Task: estimate the MACE-MPA-0 (machine-learned potential) result for BaAlCuS<sub>3</sub> (Cmcm) (remark: without LO-TO splitting).
Answer: highest-frequency Γ mode without LO–TO splitting 301 cm^-1

Task: estimate the DFT (r2SCAN) result for Ti<sub>5</sub>In<sub>3</sub> (Cmmm) (remark: without LO-TO splitting).
Answer: highest-frequency Γ mode without LO–TO splitting 265 cm^-1

Task: estimate the GFN1-xTB (tight binding) result for SnPb<sub>3</sub>Se<sub>2</sub>Te<sub>2</sub> (Cmmm) (remark: without LO-TO splitting).
Answer: highest-frequency Γ mode without LO–TO splitting 177 cm^-1

Task: estimate the DFT (r2SCAN) result for LuOH (R-3m) (remark: without LO-TO splitting).
Answer: highest-frequency Γ mode without LO–TO splitting 1202 cm^-1